First-principles data

Crystal  Symmetry  System  Theory  Remark  Result
CeSnO$_4$  P4/mmm, #123  biaxial ε$_∥$ = -4.5%, (001) plane  HSE06  -  volume 11.2 Å³ per atom
BaAlF$_6$  Fm-3m, #225  -  LDA  without LO-TO splitting  highest zone-center phonon frequency 625 cm⁻¹